| formula | space group | system | method | remark | result |
|---|---|---|---|---|---|
| amorphous oxide of In and Zn in the atomic ratio 1:3 | - | O atom (bonded to 2 In and 2 Zn; 2.75 Å from the defect) at an O vacancy holding one H (charge -1; as H on metal; the missing O was bonded to 3 In and 1 Zn; nearest metals In at 1.7 Å, Zn at 2.0 Å, Zn at 2.2 Å, Zn at 2.7 Å and Zn at 3.0 Å) | LAK on r²SCAN geometries | such values missed their lab check; a learned potential made the glass; it may ionize in a larger cell; metals trap two of the electrons, and in HSE06 such forms are almost never as stable as charge +1; the sign means little, as η is near 1 | nuclear quadrupole coupling constant C_Q of ¹⁷O 1.76 MHz |
| InGaZnO4 | P2/m | Li on Zn's site next to N on O's site, with its cations ordered, in its lowest form at each charge | DFT (r2SCAN) | not checked against measurements | relaxation volume at charge -1, Fermi level at the top of the valence band -1.4 Å³; relaxation volume for q = -1, E_F at the CBM -4.6 Å³ |
| bare Cu(111) slab | - | reaction SiMe3(NEt2) → SiMe3* + NEt2* (SiMe3(NEt2) = (diethylamino)trimethylsilane), in-plane cell area 0.88 nm² | r²SCAN+rVV10 | crowded by its periodic images | Bader charge of the reacting Cu atom at the transition state 0.22 e; Bader charge of the reacting Si atom at the transition state 2.32 e; Bader charge of the reacting N atom at the transition state -1.12 e |
| rearranged form of bare monoclinic HfO2(001) | - | recoil ejection of O from the surface, kick along the outward normal to the O atom, which has 2 O-Hf bonds to the surface and is outermost, 1.06 nm² cell at 0 K, one trajectory after a recoil of 10.43 eV | r²SCAN molecular dynamics | - | upward displacement of the O atom at 68.89 fs 3.57 angstrom |
| amorphous Si₄₆N₃₂C₂₆H₂₈ (SiCN:H, [H] = 21 at.%) | - | reaction Si-N + H2O → Si-OH + H-N of one molecule with one Si-N bond, a single 1.81 Å bond taken as typical, Si under attack has 3 Si–N and 1 Si–C bonds, leaving N bridges 3 Si with angles of 113° and 121° to the attacked bond | PBE0-D3(BJ) on r²SCAN+rVV10 geometries | the same calculation in r2SCAN+rVV10 missed its lab check on reaction energies; the glass is a bond-switching model; other bonds change too; this glass's gap and easiest reactions may be those of defects | E(product) − E(empty glass) − E(free molecule) 0.92 eV |
| beta-trisilicon tetranitride | P6₃/m | complex of an O interstitial defect and an O interstitial defect, charge -1, spin 1/2, about C1 symmetry, nucleus: N with 3 Si at 1.68 to 1.73 Å, 2.39 Å from the atom with the most spin | r²SCAN on HSE06 geometries | - | C_Q(¹⁴N) -1.76 MHz; local spin population from Voronoi analysis 0.070 electrons |
| diamond-cubic Ge | Fd-3m | interstitial C, in the lowest form on its migration path | hybrid DFT (HSE06) | the same calculation in r2SCAN missed its lab check | V_rel (q = 0) 12.5 Å³ |
| a-SiO₂ with a surface OH coverage of 4.1 per nm² | - | reaction C2H5O* → C2H4 + OH* at a full inhibitor layer of ethanol (bound by EtOH + OH* → C2H5O* + H2O; 3.4 per nm²), in-plane cell area 1.45 nm² | r²SCAN+rVV10 | one patch of a glass that a learned potential made; the slab has a lower form | Bader charge of the reacting O atom at the transition state -1.46 e; Bader charge of the reacting H atom at the transition state 0.39 e |